Calculated properties

HSE run on orthorhombic lithium bismuthate [#56] finished: volume = 11.6 Å³ per atom
r2SCAN+rVV10 run on hexagonal Co2Ni2Se5 [#194] finished: volume = 16.2 Å³ per atom
r²SCAN run on monoclinic Al3O6V [#3] finished: enthalpy of formation = -3.10 eV/atom
the study of a defect in DD-RSH-CAM (with r2SCAN's lattice and size correction) run on tetragonal BaLi2S2 [#139], V_S finished: deepest defect level from the nearest band edge (DD-RSH-CAM) = 1.23 eV, DD-RSH-CAM donor ionisation energy E_CBM − E_D of the anion vacancy = 0.56 eV
HSE run on rhombohedral GeLaO6ScSr [#146] finished: theoretical lowest direct bandgap = 6.31 eV
r²SCAN run on trigonal CuO4ScZn2 [#164] finished: r2SCAN full-QHA average linear CTE at room temperature = 4.2 ppm/°C, fraction of the positive contribution to thermal expansion canceled by modes with negative Grüneisen parameters at room temperature (r2SCAN) = 30 %
r²SCAN run on cubic CuS4Ti2 finished: D_calc = 3.84 g/cc, energy above the lowest-energy combination of other phases = -25 meV atom⁻¹, cohesive energy = 4.94 eV/atom, electronic DOS g(E_F) = 0.46 per eV per atom
r²SCAN run on triclinic indium vanadate(01-1) slab [#2] (remark: on (01−1), nearest to In and O) finished: dissociative adsorption barrier of gas-phase H2 (r2SCAN) = 0.07 eV, activation barrier E_a for H2(ads) dissociation calculated with the r2SCAN functional = 0.28 eV, r²SCAN transition state energy for dissociative chemisorption of H2 = 0.07 eV, E_ads(dissociated H2, adjacent fragments, r2SCAN) = -0.56 eV
r2SCAN+rVV10 run on triclinic Bi2O13Ti5(103) slab [#2] finished: E_surf = 1.15 J/m^2
r²SCAN run on tetragonal As2BaCo8Ge3Mn3 [#129] finished: B_0 = 109 GPa
r2SCAN+U run on tetragonal Ge2MoO6 [#136] finished: D_calc = 6.19 g/cc, energy above the lowest-energy combination of other phases = 34 meV atom⁻¹
r2SCAN+rVV10 run on trigonal Br6Li2Pa [#162] finished: enthalpy of formation = -1.70 eV/atom
r²SCAN run on hexagonal B4Pb2Zr3 [#187] finished: net magnetic moment μ = 0.00 μB/atom
r²SCAN run on monoclinic B4TaW3 [#8] finished: D_calc = 15.29 g/cc, energy above the lowest-energy combination of other phases = -3 meV atom⁻¹, cohesive energy = 7.57 eV/atom, electronic DOS g(E_F) = 0.31 per eV per atom
r²SCAN run on tetragonal Co2Pd2Ta3 [#139] finished: theoretical E_g = 0.00 eV
r2SCAN+rVV10 run on tetragonal Ga9Li2NaNb4Ti4 [#129] finished: volume = 17.2 Å³ per atom
r²SCAN run on CaLaRu2Ge2 [Pmma] finished: B_0 = 70 GPa
r²SCAN run on Cd16Zn16OTe31 [Cmm2], (010) surface finished: E_surf = 0.45 J/m^2
r²SCAN run on KW5ReAsTe7 [P1] finished: volume = 25.9 Å³ per atom
a hydrogen-like model (on r2SCAN+rVV10's band mass) run on rhombohedral Te2TlY [#166], H_i (remark: a hydrogen-like estimate) finished: acceptor level position above E_v = 0.01 eV, deepest defect level measured from the nearest band edge = 0.01 eV
HSE06+D3 run on trigonal Al3Bi3Se13W2 [#149] finished: theoretical lowest direct bandgap = 1.35 eV, theoretical SOC-corrected band gap = 0.85 eV, D_calc = 7.29 g/cc, energy above the lowest-energy combination of other phases = 72 meV atom⁻¹
r2SCAN+rVV10 run on NbS3-I [P-1] finished: D_calc = 4.09 g/cc, cohesive energy = 4.95 eV/atom; vs expt.: density 4.143 g/cm³ (distorted ZrSe3 type)
r²SCAN run on cubic O6RbRu2 [#227] finished: B_0 = 126 GPa
r2SCANh run on rhombohedral Al7CuGeP8S8Zn7 [#160] finished: volume = 19.8 Å³ per atom